Simulation summary

At the r2SCAN-D4//ωB97M-V level, the gas-phase reaction GaH2(tBu) → GaH + isobutane (remark: not checked against measurements) shows an activation enthalpy at 298 K (one step) of 195.5 kJ/mol.
At the ωB97M-V//PBE0-D3(BJ) level, the gas-phase reaction Ge(nBu)Cl3 → GeHCl3 + C4H8 (C4H8: 1-butene) (remark: not checked against measurements) shows an activation enthalpy at 298 K (one step) of 322.1 kJ/mol, a Gibbs energy of activation at 298 K and 1 bar (one step) of 325 kJ/mol, a Gibbs energy of activation at 500 K and 1 bar (one step) of 326 kJ/mol and a Gibbs energy of activation at 700 K and 1 bar (one step) of 326 kJ/mol.
According to optB88-vdW//PBE0-D3(BJ), the gas-phase reaction Al(CH3)2Cp → Al(cyclo[CCHCHCHCH])(CH3) + CH4 (remark: the same calculation in ωB97M-V missed its lab check on main-group barriers) has an activation enthalpy at 298 K (one step) of 258.9 kJ/mol.
At the r2SCAN+rVV10//PBE0-D3(BJ) level, the gas-phase reaction Zn(iPr-amd)(C2H5) → ZnH(iPr-amd) + C2H4 (iPr-amd: N,N'-diisopropylacetamidinate) (remark: the same calculation in ωB97M-V missed its lab check on main-group barriers) shows an activation enthalpy at 298 K (one step) of 172.2 kJ/mol.
According to ωB97M-V//ωB97X-D3(BJ), the gas-phase reaction Ru(C2H5)Cp(CO)2 + cyclo[OSiH2OSiH2OSiH2] → Ru(OSiH2OSiH2OSiH2CH2CH3)Cp(CO)2 (second reactant: a molecular model of a siloxane ring of three Si; surface modeled: silica) (remark: not checked against measurements; part of the path wasn't followed, so the barrier may be higher) has an activation enthalpy at 298 K (from separated reactants, singlet path) of 235.0 kJ/mol.
At the PW6B95-D3(BJ)//ωB97X-D3(BJ) level, the gas-phase reaction Si(CH3)3(OCH3) + Si(NH2)4 → Si(CH3)3(NHSi(NH2)3) + CH3OH (second reactant: a molecular model of an amino group; surface modeled: silicon nitride) (remark: not checked against measurements) shows an activation enthalpy at 298 K (from separated reactants, singlet path) of 132.3 kJ/mol.
At the PBE0-D3(BJ) level, the gas-phase reaction POCl3 + H2O → POCl2(OH) + HCl (remark: not checked against measurements; the barrier from the reactants' complex may be much higher) shows an activation enthalpy at 298 K (one step, from separated reactants) of 145.8 kJ/mol and an activation entropy at 298 K and 1 bar (one step, from separated reactants) of -145 J/(mol K).
At the PBE0-D3(BJ) level, the gas-phase reaction Bi(vinyl)3 → BiH(vinyl)2 + C2H2 (remark: not checked against measurements; a lower saddle may have been missed) shows an activation enthalpy at 298 K (one step) of 266.2 kJ/mol and an activation entropy at 298 K and 1 bar (one step) of 23 J/(mol K).
At the PBE0-D3(BJ) level, the gas-phase reaction Si(NEtMe)4 + H2O → Si(NEtMe)3(OH) + HNEtMe (remark: not checked against measurements; the barrier from the reactants' complex may be much higher) shows an activation enthalpy at 298 K (one step, from separated reactants) of 104.3 kJ/mol and an activation entropy at 298 K and 1 bar (one step, from separated reactants) of -173 J/(mol K).
According to r2SCAN-D4//PBE0-D3(BJ), the gas-phase reaction GeH4 + H2S → GeH3(SH) + H2 (remark: not checked against measurements; the barrier from the reactants' complex may be much higher) has an activation enthalpy at 298 K (one step, from separated reactants) of 200.2 kJ/mol.
According to r2SCAN-D4//PBE0-D3(BJ), the gas-phase reaction AsBr3 + NH3 → AsBr2(NH2) + HBr (remark: not checked against measurements; the saddle lies below the separated products; the barrier from the reactants' complex may be much higher) has an activation enthalpy at 298 K (one step, from separated reactants) of 28.9 kJ/mol.
At the r2SCAN-D4//ωB97X-D3(BJ) level, the gas-phase reaction NH3 + Si(OCH3)(OSiH3)3 → Si(OH)(OSiH3)3 + CH3NH2 (second reactant: a molecular model of a methoxy group; surface modeled: silica) (remark: not checked against measurements) shows an activation enthalpy at 298 K (from separated reactants, singlet path) of 261.9 kJ/mol.
At the r2SCAN-D4//ωB97X-D3(BJ) level, the gas-phase addition pathway from OsO₄ + NH₃ to OsO₂(NH₂O)(OH) (remark: not checked against measurements) shows an activation enthalpy at 298 K (from separated reactants, singlet path) of 147.4 kJ/mol.
At the r2SCAN-D4//ωB97X-D3(BJ) level, the gas-phase reaction MoO2Br2 + Si(OH)2(OSiH3)2 → MoO2(OSi(OH)(OSiH3)2)Br + HBr (second reactant: a molecular model of a geminal silanol; surface modeled: silica) (remark: not checked against measurements; another of the model's groups binds in the highest saddle, which may lie too low) shows an activation enthalpy at 298 K (from separated reactants, singlet path) of 23.6 kJ/mol.
According to ωB97M-V//PBE0-D3(BJ), the gas-phase reaction Cd(OtBu)2 → Cd(OH)(OtBu) + Me2C=CH2 (remark: not checked against measurements) has an activation enthalpy at 298 K (one step) of 248.5 kJ/mol, a Gibbs energy of activation at 298 K and 1 bar (one step) of 243 kJ/mol, a Gibbs energy of activation at 500 K and 1 bar (one step) of 239 kJ/mol and a Gibbs energy of activation at 700 K and 1 bar (one step) of 235 kJ/mol.
At the ωB97M-V//PBE0-D3(BJ) level, the gas-phase reaction SnMe3(NiPr2) → SnHMe3 + iPrN=CMe2 (remark: not checked against measurements) shows an activation enthalpy at 298 K (one step) of 234.6 kJ/mol, a Gibbs energy of activation at 298 K and 1 bar (one step) of 237 kJ/mol, a Gibbs energy of activation at 500 K and 1 bar (one step) of 238 kJ/mol and a Gibbs energy of activation at 700 K and 1 bar (one step) of 239 kJ/mol.
At the PW6B95-D3(BJ)//ωB97X-D3(BJ) level, the gas-phase reaction NbBr₅ + HCOOH → Nb(HCOO)Br₄ + HBr (remark: the same calculation in ωB97M-V missed its lab check on activation energies) shows an activation enthalpy at 298 K (from separated reactants, singlet path) of 6.3 kJ/mol.
At the ωB97M-V//PBE0-D3(BJ) level, the gas-phase reaction In(iPr)Cl2 → InHCl2 + propene (remark: not checked against measurements) shows an activation enthalpy at 298 K (one step) of 203.9 kJ/mol, a Gibbs energy of activation at 298 K and 1 bar (one step) of 206 kJ/mol, a Gibbs energy of activation at 500 K and 1 bar (one step) of 208 kJ/mol and a Gibbs energy of activation at 700 K and 1 bar (one step) of 208 kJ/mol.
According to PBE0-D3(BJ), the gas-phase reaction SnCl3(NEtMe) → SnCl3(NHMe) + C2H4 (remark: not checked against measurements) has an activation enthalpy at 298 K (one step) of 258.1 kJ/mol and an activation entropy at 298 K and 1 bar (one step) of 5 J/(mol K).
According to PBE0-D3(BJ)//ωB97X-D3(BJ), ligand exchange between TaI₅ and SiH₃N(CH₃)₂ to give Ta(N(CH₃)₂)I4 and SiH₃I in the gas phase (remark: not checked against measurements) has an activation enthalpy at 298 K (from separated reactants, singlet path) of 29.6 kJ/mol.
According to PW6B95-D3(BJ)//ωB97X-D3(BJ) (ωB97X-V for some structures), the gas-phase oxidative-addition pathway from Ru(C₆H₆) + NH₃ to RuH(C₆H₆)(NH₂) (remark: the same calculation in ωB97M-V missed its lab check on activation energies) has an activation enthalpy at 298 K (from separated reactants, singlet path) of 24.7 kJ/mol.
According to CCSD(T)//PBE0-D3(BJ), the gas-phase reaction ZrCl3(NEtMe) → ZrCl3(NHMe) + C2H4 (remark: not checked against measurements) has an activation enthalpy at 298 K (one step) of 309.2 kJ/mol.
At the PBE0-D3(BJ)//ωB97X-D3(BJ) level, the gas-phase reaction HfCp2Cl2 + cyclo[OSiH2OSiH2] → Hf(OSiH2OSiH2Cl)Cp2Cl (second reactant: a molecular model of a siloxane ring of two Si; surface modeled: silica) (remark: not checked against measurements) shows an activation enthalpy at 298 K (from separated reactants, singlet path) of -20.7 kJ/mol.
At the PBE0-D3(BJ)//ωB97X-D3(BJ) level, the gas-phase reaction RuF₅ + N₂H₄ → Ru(NH₂NH)F₄ + HF (remark: the same calculation in ωB97M-V missed its lab check on activation energies) shows an activation enthalpy at 298 K (from separated reactants, doublet path) of -99.7 kJ/mol.
At the CCSD(T)//ωB97X-D3(BJ) level, the gas-phase protolysis BCl3 + HI → BCl2I + HCl (remark: the same calculation in ωB97M-V missed its lab check on activation energies; its basis overbinds saddles with such heavy atoms, so the barrier is probably too low) shows an activation enthalpy at 298 K (from separated reactants, singlet path) of 104.7 kJ/mol.
According to ωB97M(2)//PBE0-D3(BJ), the gas-phase reaction Y(EtCp)3 + H2O → Y(EtCp)2(OH) + EtCpH (remark: not checked against measurements; the saddle lies below the separated products; the barrier from the reactants' complex may be much higher) has an activation enthalpy at 298 K (one step, from separated reactants) of 10.3 kJ/mol.
At the CCSD(T)//PBE0-D3(BJ) level, the gas-phase reaction IrHF2 → IrF + HF (remark: not checked against measurements; the saddle lies below the separated products; the program warned about an electronic state) shows an activation enthalpy at 298 K (one step) of 149.6 kJ/mol.
At the r2SCAN-D4//PBE0-D3(BJ) level, the gas-phase reaction Al(Me-amd)3 + H2O → Al(OH)(Me-amd)2 + HMe-amd (Me-amd: N,N'-dimethylacetamidinato) (remark: not checked against measurements; the saddle lies below the separated products; the reactants first form a complex; the barrier from the reactants' complex may be much higher) shows an activation enthalpy at 298 K (one step, from separated reactants) of -38.8 kJ/mol.
At the ωB97M(2)//PBE0-D3(BJ) level, the gas-phase reaction LaCp3 + NH3 → LaCp2(NH2) + CpH (remark: not checked against measurements; the saddle lies below the separated products; the barrier from the reactants' complex may be much higher) shows an activation enthalpy at 298 K (one step, from separated reactants) of 94.6 kJ/mol.
According to ωB97M-V//PBE0-D3(BJ), the gas-phase reaction TiCl3(NEt2) → TiHCl3 + EtN=CHMe (remark: not checked against measurements; the saddle lies below the separated products) has an activation enthalpy at 298 K (one step) of 189.3 kJ/mol, a Gibbs energy of activation at 298 K and 1 bar (one step) of 193 kJ/mol, a Gibbs energy of activation at 500 K and 1 bar (one step) of 194 kJ/mol and a Gibbs energy of activation at 700 K and 1 bar (one step) of 195 kJ/mol.
According to ωB97M(2)//PBE0-D3(BJ), the gas-phase reaction Si(NiPr2)(OMe)3 → SiH(OMe)3 + iPrN=CMe2 (remark: not checked against measurements) has an activation enthalpy at 298 K (one step) of 287.5 kJ/mol.
According to PW6B95-D3(BJ)//ωB97X-D3(BJ), the gas-phase addition pathway from MoO₂Cl₂ + NH₃ to Mo(NH₂O)(OH)Cl₂ (remark: not checked against measurements) has an activation enthalpy at 298 K (from separated reactants, triplet path) of 309.3 kJ/mol.